| Compound | Case | Functional | Remark | Result |
|---|---|---|---|---|
| a-GaZnO (Ga:Zn = 1:1) | metal atom (of those within 4 Å) whose 1s level changes most at interstitial H (charge +1) | r2SCAN ΔSCF | not checked against measurements; a learned potential made the glass; without the cell's charged background, about 0.2 eV higher per unit of positive charge; some sites include a lasting rearrangement of the glass | core-level Ga 2p binding-energy shift (relative to its element's mean in the defect-free film, mean over 18 sites where that is Ga) 0.31 eV; core-level Ga 2p binding-energy shift (relative to its element's mean in the defect-free film, lowest of 18 sites where that is Ga) -0.39 eV; core-level Ga 2p binding-energy shift (relative to its element's mean in the defect-free film, highest of 18 sites where that is Ga) 0.73 eV; core-level Ga 2p binding-energy shift (relative to its element's mean in the defect-free film, mean over the 14 sites where it's bonded to 4 O) 0.28 eV; core-level Ga 2p binding-energy shift (relative to its element's mean in the defect-free film, mean over the 4 sites where it's bonded to 5 O) 0.43 eV; core-level Zn 2p binding-energy shift (relative to its element's mean in the defect-free film, mean over 14 sites where that is Zn) 0.37 eV |
| Al0.25Ga0.75N capped with Si3N4 on its polar surfaces | Ga atom (bonded to 3 N at 1.95 to 2.02 Å; 1.8 Å from the defect's centre; 4.0 Å into the Al0.25Ga0.75N from the interface at the N face (000-1) of Al0.25Ga0.75N) at an N vacancy (charge -1; 3.3 Å into the Al0.25Ga0.75N from the interface at the N face (000-1) of Al0.25Ga0.75N) in a stack | HSE06 ΔSCF | atoms' shifts narrowly missed their lab check; one small model of the interface | core-level Ga 2p binding-energy shift (relative to the same atom without the defect) -0.42 eV |
| amorphous phase of In-Ga-Zn-O with 1:1:2 cation stoichiometry | Ga atom (with a share of the trapped electrons; neighbours O at 1.88, 1.91 and 1.92 Å; nearest metal Zn at 2.58 Å; 1.63 Å from the defect) at an O vacancy with one H 2.2 Å away (charge -1; as H on metal; the missing O was bonded to 2 Ga and 1 Zn; the metals nearest to the vacant site are Ga at 1.6 Å, Zn at 1.7 Å, Ga at 2.7 Å, Zn at 3.1 Å and Zn at 3.2 Å) | HSE06 ΔSCF on r2SCAN geometries | not checked against measurements; a learned potential made the glass; metals trap two of the electrons, and in HSE06 such forms are almost never as stable as charge +1; includes a lasting rearrangement of the glass; without the cell's charged background, about 0.2 eV higher per unit of positive charge | core-level Ga 2p binding-energy shift (relative to its element's mean in the defect-free film) -0.59 eV |
| Si3N4 on the polar faces of GaN | Ga atom (bonded to 3 N at 1.98 to 2.06 Å and 1 Ga at 2.61 Å; 1.8 Å from the defect's centre; 6.1 Å into the GaN from the interface at the Ga face (0001) of GaN) at an N vacancy (charge -1; 6.0 Å into the GaN from the interface at the N face (000-1) of GaN) in a stack | PBEsol ΔSCF on HSE06 geometries | atoms' shifts narrowly missed their lab check; one small model of the interface | core-level Ga 2p binding-energy shift (relative to the same atom without the defect) -0.86 eV; initial-state part of the Ga 2p shift (relative to the same atom without the defect) -0.33 eV; final-state (screening) part of the Ga 2p shift (relative to the same atom without the defect) -0.53 eV |